| formula | functional | first reactant's Hirshfeld charge on iridium [e] | reacting Si-H bond distance in reactant 2 [Å] | MBO of the reacting Si–H bond in reactant 2 | charge on the silicon centre in the second reactant by Hirshfeld partitioning [e] |
|---|---|---|---|---|---|
| gas-phase oxidative addition of SiH2Cl2 to IrCl(CO)3 to form IrH(SiHCl2)Cl(CO)3 | ωB97X-D3(BJ) | 0.00 | 1.47 | 0.94 | 0.35 |